We ran rev-vdW-DF2 on Ti(CH2)* on TiSi2(131) (C54 phase, Si/Ti termination, cell with a < b < c) and found that its shortest Ti-Si distance (adsorbate Ti, surface Si) is 2.39 Å, its shortest bond from adsorbate Ti to surface Ti is 2.73 Å, its shortest C-Si distance (adsorbate C, surface Si) is 1.93 Å, its shortest C-Ti distance (adsorbate C, surface Ti) is 2.36 Å, its Ti-C bond length of the adsorbed species is 2.29 Å and its longest C-H bond length in the adsorbate is 1.14 Å.